First-principles data

Crystal	Symmetry	Method	Result
W3MoS2Se6	P3m1, trigonal	r2SCAN+D3(BJ)	volume per atom 19.8 Å^3/atom
ErPtBi	F-43m	HSE06 hybrid DFT	calculated bandgap energy 0.00 eV